V3Co3Ga2 [R3m] | r²SCAN | bulk modulus 186 GPa
K3Mg2Cl7 [I4/mmm] | r²SCAN | bulk modulus 29 GPa
NiIrSi [Pnma] | GGA-PBEsol | bulk modulus 260 GPa
C₆Hf₅Ta [C2/m] | r²SCAN | bulk modulus 262 GPa
FeO₄U [Pbcn] | r²SCAN | bulk modulus 180 GPa
ClF₄Na [I4/mcm] | r²SCAN | bulk modulus 35 GPa
H₆LaNaRu [F4̄3m] | r²SCAN | bulk modulus 62 GPa
Hf₃O₁₀Ra₄ [I4/mmm] | r²SCAN | bulk modulus 133 GPa